Calculated properties

Compound  Symmetry  Case  Theory  Remark  Result
(10-11) La2Pd6In surface  P-3m1  t_film = 11.6 Å  HSE06  -  vacuum work function 2.72 eV
(001) pyrite LiO2 surface  -  t_film = 12.0 Å  r2SCAN+D4  -  vacuum work function 5.41 eV
(100) Ca6GaAl surface  I4/mmm  t_film = 7.9 Å  HISS  doubtful  mean density of states in a window of roughly ±0.2 eV centred on EF 0.706 states/eV per atom
Sc3CuO  Cmcm  Va(O)⁰, 30-atom supercell, referenced to the pure elements  r²SCAN  -  E_f 6.77 eV
Hf4Ir4Co4Zn3In  P-43m  -  PBEsol  doubtful  mixing enthalpy with respect to F-43m HfIrCoIn and F-43m HfIrCoZn 9.898 meV/atom
Ag2Cr2O7  P-1  Pb(Ag) (5-fold site), sublattice concentration 1/8  r²SCAN  -  net spin magnetic moment per cell 1 μ_B; highest spin magnetic moment among all atomic sites 0.741 μ_B
Cs2MnBr6  Fm-3m  (110) surface, 11.2 Å film  r2SCAN+rVV10  -  highest spin magnetic moment among all atomic sites 3.280 μ_B
(001) Ni4Al surface  Imma  t_film = 5.9 Å  optPBE-vdW  -  net spin moment 0.22 μB/atom
InGaAl4P6  P3m1  neutral P vacancy (site 4 of 6), 48-atom cell, from the pure elements  HSE06  doubtful: it includes the strain energy of another functional's geometry  E_f 4.47 eV
Rh2BiPS2  P21  -  PBE0  -  computed electronic band gap 1.82 eV
scheelite-type ZrGeO4  -  Fe(Ge), sublattice concentration 1/8  r²SCAN  -  substitution energy 2.00 eV
Cu5Al11  P4mm  -  LDA  -  mean density of states in a window of roughly ±0.4 eV centred on EF 0.331 states/eV per atom
modified-fluorite RuO2  -  Cu(Ru), sublattice concentration 1/8  r²SCAN  -  mean density of states in a window of roughly ±0.4 eV centred on EF 0.566 states/eV per atom
(10-10) Sc3PtGa5 surface  P-62m  t_film = 17.2 Å  HSEsol  -  computed electronic band gap 0.00 eV
FeAs4  C2/m  Se(As) (next to 3 As and 1 Fe), sublattice concentration 1/24  SevenNet-l3i5 (machine-learned potential)  -  substitution energy 0.14 eV
TiCl2  R3m  2D sheet, 2-layer  r2SCAN+D3(BJ)  -  electron affinity 3.40 eV
In2GaSb3  P2_1  Cd(Ga), sublattice concentration 1/4  PBEsol  -  substitution energy 0.51 eV
Hf4Ni4BiSb3  Fmm2  -  r²SCAN  doubtful: the average over energy may be far from the value at the Fermi level itself, and can even change the other way  mean density of states in a window of roughly ±0.4 eV centred on EF 0.542 states/eV per atom
L10 VRh  -  Mo(V), sublattice concentration 1/16  r²SCAN  -  mean density of states in a window of roughly ±0.4 eV centred on EF 0.999 states/eV per atom
Hf3Ti3TeS5Se6  P3  distant dopant pair  r2SCAN+D3(BJ)  doubtful: the reference from which the result counts may be unsound  defect pairing energy (negative when pairing is favourable) -0.515 eV
Ba2CaYTe4  P2/m  -  r2SCAN+rVV10  -  mean density of states in a window of roughly ±0.4 eV centred on EF 0.311 states/eV per atom
NbWS2Se2  P3m1  neutral Nb vacancy (next to 6 Se), 48-atom cell  LDA  -  mean density of states in a window of roughly ±0.4 eV centred on EF 0.315 states/eV per atom
MoRh2  Cmcm  O(i)⁰, supercell of 36 atoms  HSE12  -  mean density of states in a window of roughly ±0.4 eV centred on EF 0.474 states/eV per atom
(100) Au3Ag4Sn2 surface  C2/m  t_film = 8.9 Å  r2SCAN+SOC  doubtful  mean density of states in a window of roughly ±0.2 eV centred on EF 0.291 states/eV per atom
Zr3Co2Cu3  P-62m  -  PBEsol  -  bulk modulus B0 144 GPa
Hf4Se  -  (100) film, about 8 Å thick, with Sn for the outermost Hf  PBEsol  -  mean density of states in a window of roughly ±0.2 eV centred on EF 0.999 states/eV per atom
Mg4La2PtCu  Amm2  -  PBEsol  -  mean density of states in a window of roughly ±0.4 eV centred on EF 0.606 states/eV per atom
MgRuAs  P-62m  -  rMS-RPBEl  -  mean density of states in a window of roughly ±0.2 eV centred on EF 0.370 states/eV per atom
Sc2Te3  R-3  -  r2SCAN+SOC  doubtful: it includes the strain energy of another functional's geometry  formation energy from the elements -1.45 eV atom⁻¹
TaAsTe  Immm  -  PET-OMAD-S (machine-learned potential)  -  lowest zone-center optical phonon frequency (negative if imaginary) 82.18 cm^-1
In3Al2N4As  Cm  B substituting for Al (next to 1 N), 1 in 6  OFR2  -  mean density of states in a window of roughly ±0.4 eV centred on EF 0.052 states/eV per atom
Sc5In3N8  P4mm  S(N) (site 8 of 8), 3.12% S-doped  SCAN+rVV10  doubtful  net spin magnetic moment per cell 0.112 μ_B; highest spin magnetic moment among all atomic sites 0.025 μ_B